Calculated properties

* Q³ α-cristobalite SiO₂(101) surface (4.9 SiOH nm⁻²), band of the rock of CH3 bonded to C (mixed with the rock of CH2 bonded to C and N; the highest in wavenumber of 3 such; one mode per cell) at the reacting site after the step O-H* + SiMe3(NEt2) → O-SiMe2(NEt2)* + CH4, 1.6 nm² supercell: rev-vdW-DF2 (remark: such values missed their lab check in r2SCAN+rVV10; the product may have lower forms) harmonic wavenumber 1172 1/cm
* amorphous indium gallium zinc oxide with an atomic ratio of In:Ga:Zn = 10:1:1, In atom (bonded to 5 O; 3.62 Å from the defect) at an O vacancy (charge 0; the missing O was bonded to 3 In and 1 Ga; nearest metals Ga at 1.5 Å, In at 2.2 Å, In at 2.2 Å, In at 2.8 Å and In at 3.6 Å): r2SCAN (remark: not checked against measurements; a learned potential made the glass; the structure isn't a minimum in HSE06; includes a lasting rearrangement of the glass; with the core hole its sign may differ) In 1s binding energy shift in the initial-state approximation, relative to the In mean in the pristine film -0.19 eV, In 1s BE shift (initial state only, same atom, defective minus pristine) -0.03 eV
* N vacancy near the heterointerface of Al₀.₅Ga₀.₅N grown pseudomorphically on GaN(0001), 1.0 Å into the Al0.5Ga0.5N from interface 1, the Ga face, (0001), of GaN against Al0.5Ga0.5N, total charge +2, reaction: H in the N vacancy → the vacancy + H on a nearby anion: HISS (remark: one path at one site in one model; the products have a lower arrangement; not checked against measurements) energy of the transition state relative to the final state 0.96 eV, reaction energy 1.67 eV
* the aqueous equilibrium [SnCl2(H2O)] + Cl⁻ ⇌ [SnCl3]⁻ + H2O: r²SCAN-D4/SMD//B3LYP-D4 with no outer waters (remark: the same calculation in ωB97M-V/SMD missed its lab check; the method's mean absolute error on like measurements is 10.1 log units) binding constant expressed as log10 K at 25 °C 9.6
* Ni2Si [Pnma], dissolved Sb, rich limits set by the pure elements or spontaneous vacancies, ignoring other compounds: optB86b-vdW on r²SCAN geometries (remark: not checked against measurements; this route is in doubt) equilibrium Ea for interstitial diffusion from the ground-state site, Ni-rich 6.72 eV, equilibrium Ea for interstitial diffusion from the ground-state site, Si-rich 5.11 eV
* 5-layer stack of InSe in AbbA BccB AbbA BccB CaaC stacking, stacking order: bottom → top, anions: uppercase: HSE06 on r²SCAN+rVV10 geometries (remark: not checked against measurements) ΔV (electrostatic potential averaged over atomic sites, layer 2 − layer 1, counted from the bottom) 13.6 mV, ΔV (electrostatic potential averaged over atomic sites, layer 3 − layer 2, counted from the bottom) 1.5 mV, ΔV (electrostatic potential averaged over atomic sites, layer 4 − layer 3, counted from the bottom) -0.5 mV, ΔV (electrostatic potential averaged over atomic sites, layer 5 − layer 4, counted from the bottom) -13.4 mV
* product complex for the gas-phase abstraction reaction TiCl₄ + GeH₃ → TiCl₃ + GeH₃Cl, total electron spin 1/2: ωB97M-V//ωB97X-D3(BJ) (remark: not checked against measurements) ΔH_298 with respect to the isolated reactants -118.9 kJ mol⁻¹
* gaseous PMe2(NHtBu), name: (tert-butylamino)dimethylphosphine: CCSD(T)//ωB97X-D3(BJ) (remark: not checked against measurements) IP_vert 8.49 eV, first adiabatic ionization energy 7.27 eV